Task: estimate the r²SCAN+rVV10 result for an inhibitor layer of benzenethiol (bound by PhSH → C6H5S* + ½ H2) on Ru(0001) (clean surface) (1.57 nm² cell, 0.6 molecules per nm²).
Answer: mean length of the S-Ru bonds to the surface 2.52 Å, mean length of the C-Ru bonds to the surface 2.29 Å, mean Bader charge of a molecule's largest adsorbed fragment -0.70 e and change in the cell's dipole moment from the uninhibited surface (positive if its positive end points outward) 0.50 e Å